| Formula | Symmetry | System | Method | Remark | Result |
|---|---|---|---|---|---|
| hexagonal AlLa3S7V | P63 | - | PBEsol+DMFT | not the ground state | largest lasting moment of a d shell in the paramagnet 2.834 μB; largest instantaneous moment of a d shell 3.008 μB |
| ZrMoGe | Pnma | (001) surface, 12.4 Å film | PBEsol | - | surface energy 2.37 J/m² |
| rhombohedral CHf6Sn | R-3 | - | PBEsol | - | volume 19.6 Å³ per atom |
| C15 Cr2Nb | - | bismuth-for-chromium substitution, 1 in every 16 substituted | r2SCAN+rVV10 | doubtful: it includes the strain energy of another functional's geometry | substitution energy 1.37 eV |
| Li2IrSi3 | P63/mmc | (10-10) surface, 12.9 Å film | r2SCAN+SOC | - | density of states within about 0.2 eV of the Fermi level 0.254 states/eV per atom |
| trigonal Ge2HfO9Sr3 | P-3m1 | phosphorus-for-oxygen substitution (next to 1 Ge and 1 Hf), 1 in every 27 substituted | r2SCAN | - | net spin moment of the cell 1 μB; largest spin moment on one atom 0.380 μB |
| orthorhombic Al5Sc6Zn | Cmmm | neutral missing aluminum atom (site 3 of 3), 36-atom cell, chemical potentials of the pure elements | HSE06 | doubtful: it includes the strain energy of another functional's geometry | formation energy 1.70 eV |
| Ba3MoWO9 | R3c | - | PET-OMAD-S (machine-learned potential) | - | shear modulus (Hill average) 27.71 GPa; Young's modulus (Hill average) 74.01 GPa; highest zone-centre vibration of the computed cell 834.4 cm⁻¹; energy of mixing from Ba3W2O9 and Ba3Mo2O9 in the R-3c structure -1.033 meV/atom; Poisson's ratio (Hill average) 0.335; longitudinal speed of sound in a polycrystal 4.045 km/s |
| hexagonal RhSb2Sr6(10-10) surface | P-62m | 7.5 Å thick film | HSE03 | doubtful: it includes the strain energy of another functional's geometry | surface energy 0.44 J/m² |
| hexagonal Al3Ge2Hf3Pt(10-10) surface | P-62m | 11.7 Å thick film | r2SCAN+SOC | - | density of states within about 0.2 eV of the Fermi level 0.449 states/eV per atom |
| monoclinic FLaO4Te(010) surface | C2/m | 7.6 Å thick film | r2SCAN+D3(BJ)-ATM | - | electron affinity 3.90 eV |
| trigonal Si2Ta | P3112 | rhenium-for-silicon substitution, 1 in every 18 substituted | r2SCAN | - | lattice constant a 4.774 Å; lattice constant c 6.640 Å; mean distance from the doped site to its 14 nearest neighbours 2.846 Å; change in volume per atom 1.095 % |
| Ba3Sr3Sn2PbGe3 | C2 | - | HSE06 | doubtful: it includes the strain energy of another functional's geometry | energy of mixing from BaSrSnGe and BaSrPbGe in the Amm2 structure 0.264 meV/atom |
| monoclinic O4TiV | C2/m | - | HSE06 | - | formation energy -2.92 eV per atom |
| 24R-CSi | - | selenium-for-carbon substitution (site 7 of 8), 3.12% Se doping | r2SCAN | - | lattice constant a 3.100 Å; lattice constant c 60.92 Å; mean distance from the doped site to its 4 nearest neighbours 2.310 Å; change in volume per atom 2.240 % |
| cubic Mo3Nb(110) surface | Fm-3m | 4.5 Å thick film | r2SCAN | - | surface energy 2.84 J/m² |